Simulation summary

| Formula | Symmetry | Method | Log moment slope with log volume | Hydrostatic bulk modulus [GPa] |
|---|---|---|---|---|
| CoHf3Si3 | No. 12 | r2SCAN | 2.95 | 168 |
| Cd2Re2O7 | Fd-3m | r2SCAN | -0.04 | 183 |
| Cu4EuAs2 | No. 166 | r2SCAN | 0.15 | 89.1 |
| Co7Hf4Si6 | No. 229 | r2SCAN | 4.23 | 200 |